Computed values

Compound, System, Method, Remark, Result
amorphous InGaZnO₄, "In atom (bonded to 6 O at 2.06 to 2.33 Å), defect-free, quenched sample 8", r2SCAN, "such values missed their lab check, which had only other elements; a learned potential made the glass", ¹¹⁵In nuclear quadrupole coupling constant (C_Q) -243 MHz; quadrupolar asymmetry parameter ηQ 0.77
"amorphous mixed oxide of indium, gallium and zinc in the atomic proportions 10:1:1", "In atom (neighbours O at 2.06, 2.08, 2.12 and 2.25 Å; H at 1.81 Å; nearest metal In at 3.14 Å; 1.81 Å from the defect) at an O vacancy holding one H (charge -1; as H on metal; the missing O was bonded to 4 In; nearest metals In at 2.2 Å, In at 2.2 Å, In at 2.2 Å, In at 2.3 Å and In at 3.6 Å)", HSE06 on r²SCAN geometries, "such values missed their lab check, which had only other elements; a learned potential made the glass; it may ionize in a larger cell; metals trap two of the electrons, and in HSE06 such forms are almost never as stable as charge +1; the sign means little, as η is near 1", ¹¹⁵In nuclear quadrupole coupling constant (C_Q) -122 MHz; quadrupolar asymmetry parameter ηQ 0.98
amorphous In-Ga-Zn oxide (In:Ga:Zn = 2:2:1), "In atom (bonded to 6 O; 3.92 Å from the defect) at interstitial H (charge -1; as H on metal; nearest metals Zn at 1.9 Å, In at 1.9 Å, In at 2.1 Å, In at 3.2 Å and In at 3.3 Å)", r2SCAN, "such values missed their lab check, which had only other elements; a learned potential made the glass; usually not the lowest form at this charge", ¹¹⁵In nuclear quadrupole coupling constant (C_Q) -219 MHz; quadrupolar asymmetry parameter ηQ 0.31
a-InZnO (In:Zn = 5:1), "In atom (bonded to 5 O at 2.08 to 2.28 Å) (the lower in coupling of 2 such), defect-free, quenched sample 1", r2SCAN, "such values missed their lab check, which had only other elements; a learned potential made the glass", ¹¹⁵In nuclear quadrupole coupling constant (C_Q) -266 MHz; quadrupolar asymmetry parameter ηQ 0.84
amorphous In-Ga oxide (In:Ga = 3:1), "In atom (bonded to 6 O at 2.08 to 2.32 Å), defect-free, quenched sample 4", r²SCAN with semicore states, "such values missed their lab check, which had only other elements; a learned potential made the glass", ¹¹⁵In nuclear quadrupole coupling constant (C_Q) -175 MHz
"amorphous mixed oxide of indium, gallium and zinc in the atomic proportions 2:1:2", "In atom (bonded to 5 O; 3.50 Å from the defect) at an O vacancy holding two H (charge +2; as one H on metal and a hydroxyl; the missing O was bonded to 2 In, 1 Ga and 1 Zn; nearest metals Zn at 1.9 Å, In at 2.2 Å, Ga at 2.4 Å, In at 2.6 Å and Zn at 3.2 Å)", LAK on r²SCAN geometries, "such values missed their lab check, which had only other elements; a learned potential made the glass", ¹¹⁵In nuclear quadrupole coupling constant (C_Q) 302 MHz
"amorphous mixed oxide of indium, gallium and zinc in the atomic proportions 1:1:2", "In atom (bonded to 5 O; to 6 O without the defect; 3.81 Å from the defect) at interstitial H (charge -1; as H on metal; nearest metals Zn at 1.7 Å, In at 1.9 Å, Zn at 2.7 Å, Ga at 2.9 Å and Zn at 3.4 Å)", LAK on r²SCAN geometries, "such values missed their lab check, which had only other elements; a learned potential made the glass; usually not the lowest form at this charge; includes a lasting rearrangement of the glass", ¹¹⁵In nuclear quadrupole coupling constant (C_Q) -308 MHz
amorphous In-Ga-Zn oxide (In:Ga:Zn = 4:2:3), "In atom (bonded to 5 O; 4.00 Å from the defect) at an O vacancy (charge 0; the missing O was bonded to 1 In, 1 Ga and 2 Zn; nearest metals Ga at 1.7 Å, Zn at 1.9 Å, Zn at 2.0 Å, In at 2.9 Å and Ga at 3.2 Å)", r2SCAN, "such values missed their lab check, which had only other elements; a learned potential made the glass", ¹¹⁵In nuclear quadrupole coupling constant (C_Q) -191 MHz; quadrupolar asymmetry parameter ηQ 0.33
a-InZnO (In:Zn = 2:1), "In atom (bonded to 6 O; 2.68 Å from the defect) at an O vacancy holding two H (charge +2; as one H on metal and a hydroxyl; the missing O was bonded to 2 In and 2 Zn; nearest metals In at 2.0 Å, Zn at 2.1 Å, In at 2.7 Å, Zn at 3.3 Å and Zn at 3.4 Å)", LAK on r²SCAN geometries, "such values missed their lab check, which had only other elements; a learned potential made the glass", ¹¹⁵In nuclear quadrupole coupling constant (C_Q) -130 MHz
"amorphous mixed oxide of indium, gallium and zinc in the atomic proportions 4:1:1", "In atom (bonded to 7 O at 2.05 to 2.55 Å), defect-free, quenched sample 3", LAK on r²SCAN geometries, "such values missed their lab check, which had only other elements; a learned potential made the glass", ¹¹⁵In nuclear quadrupole coupling constant (C_Q) -323 MHz
"amorphous mixed oxide of indium, gallium and zinc in the atomic proportions 5:1:6", "In atom (bonded to 6 O; to 5 O without the defect; 3.56 Å from the defect) at an O vacancy holding one H (charge -1; as H on metal; the missing O was bonded to 3 In; nearest metals In at 1.9 Å, In at 2.2 Å, In at 2.4 Å, In at 2.5 Å and Ga at 3.6 Å)", HSE06 on r²SCAN geometries, "such values missed their lab check, which had only other elements; a learned potential made the glass; it may ionize in a larger cell; metals trap two of the electrons, and in HSE06 such forms are almost never as stable as charge +1; includes a lasting rearrangement of the glass", ¹¹⁵In nuclear quadrupole coupling constant (C_Q) -132 MHz
"amorphous mixed oxide of indium, gallium and zinc in the atomic proportions 5:1:3", "In atom (bonded to 6 O at 2.07 to 2.54 Å), defect-free, quenched sample 4", HSE06 on r²SCAN geometries, "such values missed their lab check, which had only other elements; a learned potential made the glass; the sign means little, as η is near 1", ¹¹⁵In nuclear quadrupole coupling constant (C_Q) 223 MHz